Simulation summary

HfTiNb2N4 [Pmm2] ((001) plane strained biaxially by -1.5%) was studied in PBEsol, where its unit cell dimension a equals 3.035 angstrom, its b lattice parameter equals 4.307 angstrom, its c equals 6.280 angstrom, its density equals 9.471 g/cm3, its mean distance to the closest neighbouring atom equals 2.140 angstrom and its minimum first-shell distance around Nb equals 2.155 angstrom. RuPt [P-6m2] ((11-20) plane strained biaxially by -3%) was studied in r2SCAN, where its unit cell dimension a equals 2.723 angstrom, its c equals 4.273 angstrom, its density equals 17.32 g/cm3, its mean distance to the closest neighbouring atom equals 2.664 angstrom, its minimum first-shell distance around Pt equals 2.664 angstrom and its maximum first-shell bond length around platinum equals 2.872 angstrom. Within PBEsol, K2PdAgF6 [Fm-3m] is found to have a unit cell dimension a of 8.575 angstrom, a density of 4.282 g/cm3 and a mean distance to the closest neighbouring atom of 2.266 angstrom. Within PBE, MgZn3O4 [Pm] is found to have a unit cell dimension a of 5.261 angstrom, a b lattice parameter of 3.292 angstrom, a c of 5.678 angstrom, a density of 4.803 g/cm3, a mean distance to the closest neighbouring atom of 1.993 angstrom and a β angle of the conventional unit cell of 90.00 °. ordered GdGe0.5Si0.5 [Amm2] ((001) plane strained biaxially by -1.6%) was studied in PBEsol, where its unit cell dimension a equals 3.821 angstrom, its b lattice parameter equals 4.202 angstrom, its c equals 10.72 angstrom, its density equals 8.009 g/cm3, its mean distance to the closest neighbouring atom equals 2.724 angstrom and its minimum first-shell distance around Si equals 2.521 angstrom. Experiment gives unstrained CuF2 (P21/c) a density of 4.85 g/cm³. CuF2 [Pbca] (-0.5% axial strain in the [100] direction) was studied in r²SCAN+D3(BJ), where its unit cell dimension a equals 4.641 angstrom, its b lattice parameter equals 5.059 angstrom, its c equals 5.504 angstrom, its density equals 5.219 g/cm3, its mean distance to the closest neighbouring atom equals 1.900 angstrom and its minimum first-shell distance around F equals 1.900 angstrom. Zr2CN [C2/m] was studied in LDA, where its unit cell dimension a equals 12.20 angstrom, its b lattice parameter equals 3.207 angstrom, its c equals 7.767 angstrom, its density equals 7.161 g/cm3, its mean distance to the closest neighbouring atom equals 2.269 angstrom and its β angle of the conventional unit cell equals 107.4 °. Ge3Si3N8 [Pm] (+1.5% biaxial strain in the (001) plane) was studied in r2SCAN, where its unit cell dimension a equals 7.926 angstrom, its b lattice parameter equals 3.038 angstrom, its c equals 7.804 angstrom, its density equals 4.250 g/cm3, its mean distance to the closest neighbouring atom equals 1.774 angstrom and its minimum first-shell distance around Si equals 1.729 angstrom. ScAlP2 [P3m1] (at p = 2 GPa) was studied in PBE, where its unit cell dimension a equals 3.992 angstrom, its c equals 6.625 angstrom, its density equals 2.431 g/cm3, its mean distance to the closest neighbouring atom equals 2.409 angstrom, its minimum first-shell distance around Sc equals 2.492 angstrom and its maximum first-shell bond length around scandium equals 2.590 angstrom. Within LDA, Cd3ZnS4 [P-43m] (at 6 GPa) is found to have a unit cell dimension a of 5.523 angstrom, a density of 5.234 g/cm3, a mean distance to the closest neighbouring atom of 2.326 angstrom, a minimum first-shell distance around S of 2.258 angstrom, a maximum first-shell bond length around sulfur of 2.439 angstrom and a volumetric strain of -6.782 %. ordered Ge0.375Si0.625 [Pm] was studied in r2SCAN, where its unit cell dimension a equals 5.518 angstrom, its b lattice parameter equals 3.903 angstrom, its c equals 7.801 angstrom, its density equals 3.541 g/cm3, its mean distance to the closest neighbouring atom equals 2.367 angstrom and its β angle of the conventional unit cell equals 90.02 °. When LaFeO3 (perovskite, Pnma) at ambient pressure is measured, the density is 6.631 g/cm³ (from unit-cell volume). LaFeO3 [Pm-3m] (at p = 6 GPa) was studied in PBEsol, where its unit cell dimension a equals 3.770 angstrom, its density equals 7.521 g/cm3, its mean distance to the closest neighbouring atom equals 2.041 angstrom, its minimum first-shell distance around Fe equals 1.885 angstrom, its maximum first-shell bond length around iron equals 1.885 angstrom and its volumetric strain equals -2.906 %. HgZnSeTe [Amm2] was studied in PBEsol, where its unit cell dimension a equals 5.347 angstrom, its b lattice parameter equals 5.652 angstrom, its c equals 6.579 angstrom, its density equals 7.894 g/cm3 and its mean distance to the closest neighbouring atom equals 2.597 angstrom. Cr4Pd4Ga2Si5 [I4/mmm] was studied in PBE, where its unit cell dimension a equals 12.97 angstrom and its c equals 5.258 angstrom. Within rVV10, CdNiCl4 [C2/m] is found to have a unit cell dimension a of 11.58 angstrom, a b lattice parameter of 3.670 angstrom, a c of 6.489 angstrom, a density of 3.844 g/cm3, a mean distance to the closest neighbouring atom of 2.480 angstrom and a β angle of the conventional unit cell of 101.3 °. Within PBE, V2CoNiSi8 [R3m] ((0001) plane strained biaxially by +2%) is found to have a unit cell dimension a of 3.723 angstrom, a c of 43.51 angstrom, a density of 4.237 g/cm3, a mean distance to the closest neighbouring atom of 2.367 angstrom, a minimum first-shell distance around V of 2.519 angstrom and a maximum first-shell bond length around vanadium of 2.685 angstrom.